Computed values

In$_2$CuNi$_2$ (space group P-3m1, trigonal), (10-10) face, 7.1 Å film by r2SCAN -> surface energy 1.6 J m-2
Ir3Sn4 (space group P-1) by PBEsol -> DOS within ~0.4 eV of E$_F$ 0.537 states/eV per atom
LiLuF4 (space group I41/a) by PBEsol -> average volume per atom 11 Å^3/atom
NbTa$_2$TiC$_4$ (space group P4mm, tetragonal), scandium-for-tantalum substitution (site 1 of 2), 1 in 8 by LDA (remark: doubtful: it includes the strain energy of another functional's geometry) -> substitutional energy -0.5 eV
YNbN2 (space group P63/mmc), (11-20) surface, 7.9 Å film by PBEsol -> surface energy 2.6 J m-2
CaScAuSe3 (space group P21/m), In substituting for Ca, 1 in 4 by r2SCAN+SOC -> substitutional energy 3.6 eV
SnCuPd$_2$ (space group P4/mmm, tetragonal), lead-for-tin substitution, 25% Pb by r2SCAN+rVV10 -> DOS within ~0.4 eV of E$_F$ 0.377 states/eV per atom
MoSiC$_2$ (space group R3m, rhombohedral), neutral native molybdenum interstitial, 32-atom cell by TM -> DOS within ~0.4 eV of E$_F$ 0.305 states/eV per atom
Mg2CdZnSe4 (space group Cm), (010) surface, 6.3 Å film by LDA (remark: doubtful: it includes the strain energy of another functional's geometry) -> surface energy 0.5 J m-2
GaAl3P3As, (11-20) film, about 10 Å thick (on the ordered crystal's own axes), with Sb for the outermost As by LDA -> computed minimum direct band gap 1.602 eV
SnCo, (10-10) slab, about 10 Å thick by PBEsol -> workfunction 4.3 eV
Pd$_2$Te$_3$ (space group P-3m1, trigonal) by PBEsol -> DOS within ~0.4 eV of E$_F$ 0.503 states/eV per atom
Ni$_2$Ti (space group P6$_3$/mmc, hexagonal), (10-10) face, 8.1 Å film by PBEsol -> DOS within ~0.2 eV of E$_F$ 1.393 states/eV per atom
rhombohedral V$_2$O$_3$, (10-11) face, 6.0 Å film by HISS -> ionization potential 6.2 eV
AlB2-type MnB$_2$, magnesium-for-manganese substitution, 1 in 8 by HSE06 -> DOS within ~0.4 eV of E$_F$ 0.128 states/eV per atom, spin polarisation near the Fermi level -21.96 %, M$_{tot}$ per cell 4.335 Bohr magnetons, maximum spin magnetic moment on a single atom 3.792 Bohr magnetons
In$_8$Te$_2$Se$_3$S$_3$ (space group Cm, monoclinic), two-dimensional structure, 1 layer by LDA -> computed E$_g$ 1.1 eV
ZrTaSi, (001) film, about 7 Å thick (on the ordered crystal's own axes), with Hf for the outermost Zr by LDA -> workfunction 3.7 eV
NbSe2Cl2 (space group P-1), Ti substituting for Nb, 1 in 6 by LDA (remark: doubtful) -> computed largest energy gap near the Fermi level 0.480 eV
SnIn$_2$ZnAs$_4$ (space group I-42m, tetragonal), phosphorus-for-arsenic substitution, 1 in 16 by r2SCANh -> computed largest energy gap near the Fermi level 0.719 eV, computed ε(lowest unoccupied) − ε(highest occupied) 0.719 eV
CoTiSi (space group P31m, trigonal), rhodium-for-silicon substitution (next to 6 Co and 3 Ti), 1 in 9 by HSE06 (remark: doubtful: it includes the strain energy of another functional's geometry) -> substitutional energy 2.3 eV
PtCo2CuAl4 (space group I4/mmm) by PBEsol (remark: doubtful: the cell and its end members may not have kept one structure) -> mixing energy relative to PtCu$_3$Al$_4$ and PtCo$_3$Al$_4$ in the Im-3m structure 3.484 meV atom⁻¹
In$_3$Pd$_2$ (space group P-3m1, trigonal), copper-for-indium substitution (11-fold site), 1 in 18 by PBEsol (remark: doubtful) -> substitutional energy 0.9 eV
TiNb2Mo3 (space group P4/mmm), (110) surface, 6.7 Å film by PBEsol -> workfunction 4.7 eV
Pt$_2$IrCr (space group P4/mmm, tetragonal), neutral iridium-on-chromium antisite, 32-atom cell by r2SCAN -> DOS within ~0.4 eV of E$_F$ 1.035 states/eV per atom, spin polarisation near the Fermi level 34.78 %, M$_{tot}$ per cell 18.5 Bohr magnetons, maximum spin magnetic moment on a single atom 3.060 Bohr magnetons